DFT results

ScAlTa2O8 (P1) by HSE06 (remark: doubtful: it includes the strain energy of another functional's geometry) → energy relative to the composition-weighted average of ScTaO4 and AlTaO4 in their P21 forms -9.026 meV atom⁻¹